Computed values

Formula; Case; Method; Result
first transition state in the aqueous cleavage of the Si-O bond of Si(CH2NH2)(OH)2-OSiH3 (a cluster model of a low-k film or a silane's monolayer) by HF with H3O⁺; "3 further explicit waters, etchant at 1 mol/L, its parts already together, associative path; at this point: Si-F forms"; B3LYP-D4/C-PCM; "Si–O(leaving group) distance 1.661 Å; magnitude of the imaginary frequency ν‡ 147 cm-1; d(Si–F) of the forming bond 2.199 Å; angle between the incoming and leaving groups at the reaction center 177 °"
first transition state in the aqueous cleavage of the Si-O bond of Si(OH)3-OGa(OH)2(H2O) (a cluster model of a silicate of Ga) by HF with H3O⁺; "3 further explicit waters, etchant at 1 mol/L, its parts already together, associative path; at this point: Si-F forms and H transfer"; B3LYP-D4/C-PCM; "Si–O(leaving group) distance 1.623 Å; magnitude of the imaginary frequency ν‡ 199 cm-1; d(Si–F) of the forming bond 2.148 Å; angle between the incoming and leaving groups at the reaction center 85 °"
intermediate in the aqueous cleavage of the Si-O bond of Si(OH)3-OSi(OH)3 (a cluster model of SiO2) by water (helped by ethylenediamine); "3 further explicit waters, etchant at 1 mol/L, associative path; at this point: adduct"; B3LYP-D4/C-PCM; Si–O(leaving group) distance 1.660 Å
third transition state in the aqueous cleavage of the Si-O bond of Si(CH2NH2)(OH)2-OSiH3 (a cluster model of a low-k film or a silane's monolayer) by water (helped by H3PO4); "3 further explicit waters, etchant at 1 mol/L, associative path; at this point: Si-O breaks and H transfer"; B3LYP-D4/C-PCM; "Si–O(leaving group) distance 1.877 Å; magnitude of the imaginary frequency ν‡ 596 cm-1"
first intermediate in the aqueous cleavage of the Si-O bond of SiF2-O in the ring SiF2O(SiH2O)4 (a cluster model of SiO2) by F⁻; "3 further explicit waters, etchant at 1 mol/L, associative path; at this point: adduct"; B3LYP-D4/C-PCM; Si–O(leaving group) distance 1.657 Å
second transition state in the aqueous cleavage of the Si-O bond of Si-OH at a corner of the cage Si4O6, whose other corners bear H (a cluster model of SiO2) by H3PO4; "3 further explicit waters, etchant at 1 mol/L, associative path; at this point: H transfer"; B3LYP-D4/C-PCM; "Si–O(leaving group) distance 1.788 Å; magnitude of the imaginary frequency ν‡ 554 cm-1"
third transition state in the aqueous cleavage of the Si-O bond of SiF3-OSi(OH)3 (a cluster model of SiO2) by OH⁻ with N(CH3)4⁺; "3 further explicit waters, etchant at 1 mol/L, its parts already together, associative path; at this point: 3 H transfers"; B3LYP-D4/C-PCM; "Si–O(leaving group) distance 1.829 Å; magnitude of the imaginary frequency ν‡ 456 cm-1"
intermediate in the aqueous cleavage of the Si-O bond of SiF3-OPO(OH)2 (a cluster model of phosphosilicate glass) by OH⁻; "3 further explicit waters, etchant at 1 mol/L, associative path; at this point: adduct"; B3LYP-D4/C-PCM; Si–O(leaving group) distance 1.757 Å